First-principles data

Q: What does r2SCAN+U give for Cr2GeTeO8 [Cmmm, orthorhombic]?
A: The largest atomic magnetic moment is 2.37 μB, the J_s is 0.00 T and the E(lowest non-FM order) − E(FM) is -20 meV per magnetic atom.